compound & symmetry & method & result \\
\hline
cristobalite-type BAsO4 & I-4 & r2SCAN & B root mean square displacement (1D RMSD) at 0 K 0.051 Å; As root mean square displacement (1D RMSD) at 0 K 0.034 Å; O root mean square displacement (1D RMSD) at 0 K 0.055 Å \\
NiRhAs & P4/nmm & r2SCAN & Ni root mean square displacement (1D RMSD) at 0 K 0.040 Å; Rh root mean square displacement (1D RMSD) at 0 K 0.037 Å; As root mean square displacement (1D RMSD) at 0 K 0.036 Å \\
AuIrS2 & R-3m & r2SCAN & Au root mean square displacement (1D RMSD) at 0 K 0.039 Å; Ir root mean square displacement (1D RMSD) at 0 K 0.026 Å; S root mean square displacement (1D RMSD) at 0 K 0.041 Å \\
MgZn2Te3 & Cc & r2SCAN+rVV10 & Mg root mean square displacement (1D RMSD) at 0 K 0.062 Å; Zn root mean square displacement (1D RMSD) at 0 K 0.051 Å; Te root mean square displacement (1D RMSD) at 0 K 0.041 Å \\
Ti2VO5 & C2/c & r2SCAN+U & Ti root mean square displacement (1D RMSD) at 0 K 0.040 Å; V root mean square displacement (1D RMSD) at 0 K 0.039 Å; O root mean square displacement (1D RMSD) at 0 K 0.054 Å \\
CsCr5S8 & C2/m & r2SCAN & Cs root mean square displacement (1D RMSD) at 0 K 0.046 Å; Cr root mean square displacement (1D RMSD) at 0 K 0.042 Å; S root mean square displacement (1D RMSD) at 0 K 0.048 Å \\
Ca5SnTe6 & C2/m & r2SCAN+rVV10 & Ca root mean square displacement (1D RMSD) at 0 K 0.055 Å; Sn root mean square displacement (1D RMSD) at 0 K 0.046 Å; Te root mean square displacement (1D RMSD) at 0 K 0.041 Å \\
Ca2As & I4/mmm & r2SCAN+rVV10 & Ca root mean square displacement (1D RMSD) at 0 K 0.056 Å; As root mean square displacement (1D RMSD) at 0 K 0.045 Å \\
θ-CuAl2 & I4/mcm & r2SCAN & Cu root mean square displacement (1D RMSD) at 0 K 0.042 Å; Al root mean square displacement (1D RMSD) at 0 K 0.056 Å \\
Ca2Ga2O5 & Ima2 & r2SCAN & Ca root mean square displacement (1D RMSD) at 0 K 0.047 Å; Ga root mean square displacement (1D RMSD) at 0 K 0.037 Å; O root mean square displacement (1D RMSD) at 0 K 0.057 Å \\
LaB2C2 & P4/mbm & r2SCAN & La root mean square displacement (1D RMSD) at 0 K 0.032 Å; B root mean square displacement (1D RMSD) at 0 K 0.053 Å; C root mean square displacement (1D RMSD) at 0 K 0.052 Å \\
BaCa2As2 & P-3m1 & r2SCAN+rVV10 & Ba root mean square displacement (1D RMSD) at 0 K 0.042 Å; Ca root mean square displacement (1D RMSD) at 0 K 0.053 Å; As root mean square displacement (1D RMSD) at 0 K 0.046 Å \\
Cu(AsF6)F & Imma & r2SCAN & Cu root mean square displacement (1D RMSD) at 0 K 0.046 Å; As root mean square displacement (1D RMSD) at 0 K 0.045 Å; F root mean square displacement (1D RMSD) at 0 K 0.072 Å \\
HfP2 (hafnium diphosphide) & Pnma & r2SCAN & Hf root mean square displacement (1D RMSD) at 0 K 0.028 Å; P root mean square displacement (1D RMSD) at 0 K 0.046 Å \\
CrSnO4 & P21/c & r2SCAN+U & Cr root mean square displacement (1D RMSD) at 0 K 0.036 Å; Sn root mean square displacement (1D RMSD) at 0 K 0.030 Å; O root mean square displacement (1D RMSD) at 0 K 0.052 Å \\
YbAuIn & P-62m & r2SCAN & Yb root mean square displacement (1D RMSD) at 0 K 0.037 Å; Au root mean square displacement (1D RMSD) at 0 K 0.036 Å; In root mean square displacement (1D RMSD) at 0 K 0.040 Å \\
Y3BiO3 & C2/m & r2SCAN & Y root mean square displacement (1D RMSD) at 0 K 0.038 Å; Bi root mean square displacement (1D RMSD) at 0 K 0.033 Å; O root mean square displacement (1D RMSD) at 0 K 0.059 Å \\
Ba4ZrN4 & P-1 & r2SCAN & Ba root mean square displacement (1D RMSD) at 0 K 0.041 Å; Zr root mean square displacement (1D RMSD) at 0 K 0.036 Å; N root mean square displacement (1D RMSD) at 0 K 0.071 Å \\
K2FeF4 & I4/mmm & r2SCAN+U & K root mean square displacement (1D RMSD) at 0 K 0.064 Å; Fe root mean square displacement (1D RMSD) at 0 K 0.043 Å; F root mean square displacement (1D RMSD) at 0 K 0.076 Å \\
Ca4P2Te & Fd-3m & r2SCAN+rVV10 & Ca root mean square displacement (1D RMSD) at 0 K 0.056 Å; P root mean square displacement (1D RMSD) at 0 K 0.056 Å; Te root mean square displacement (1D RMSD) at 0 K 0.046 Å \\
Sr5OSe4 & I4 & r2SCAN+rVV10 & Sr root mean square displacement (1D RMSD) at 0 K 0.045 Å; O root mean square displacement (1D RMSD) at 0 K 0.074 Å; Se root mean square displacement (1D RMSD) at 0 K 0.044 Å \\
Hf3BN2 & Immm & r2SCAN & Hf root mean square displacement (1D RMSD) at 0 K 0.027 Å; B root mean square displacement (1D RMSD) at 0 K 0.051 Å; N root mean square displacement (1D RMSD) at 0 K 0.051 Å \\
BaNdInO4 & P21/c & r2SCAN & Ba root mean square displacement (1D RMSD) at 0 K 0.039 Å; Nd root mean square displacement (1D RMSD) at 0 K 0.033 Å; In root mean square displacement (1D RMSD) at 0 K 0.032 Å; O root mean square displacement (1D RMSD) at 0 K 0.063 Å \\
Cd2SeS & P-4m2 & r2SCAN+rVV10 & Cd root mean square displacement (1D RMSD) at 0 K 0.048 Å; Se root mean square displacement (1D RMSD) at 0 K 0.046 Å; S root mean square displacement (1D RMSD) at 0 K 0.054 Å \\